Formula; Symmetry; Method; Formation energy [eV atom⁻¹]
AlGaPd; F-43m; r2SCAN meta-GGA; -0.54